Computed values

Ti/Zr(0001) (single adatom) by PBEsol -> distance to the nearest Zr atom (at its lowest site) 2.52 Å, height above the clean surface's outermost atom (at its lowest site) 1.92 Å, magnitude of its Hirshfeld spin moment (at its lowest site) 1.33 μB